| Crystal | Case | Method | Remark | ¹⁷⁷Hf Fermi contact hyperfine interaction [MHz] | ¹⁷⁷Hf anisotropic hyperfine parameter b (A∥ = a + 2b) [MHz] |
|---|---|---|---|---|---|
| baddeleyite-type hafnium(IV) oxide | defect pair of Lu on the Hf site and an O-site vacancy, charge 0, spin 1/2, on the O site with 3 Hf at a mean 2.08 Å, about C1 symmetry, nucleus: Hf with 7 O at 2.04 to 2.25 Å, 3.38 Å from the atom with the most spin | PBEsol on HSE06 geometries | hardly checked against measurements for such a metal; the orbital term is left out, and may be large; the isotropic part lacks core polarization | 18.1 | 0.44 |